When Na3SmTb2S6 [#12] is calculated with r2SCAN, the distance to the next valence band is 0.00 eV. We ran r2SCAN+rVV10 on Zn(H2SO4)2(HSO4)2 [#14] and found that its distance to the next valence band is 0.00 eV.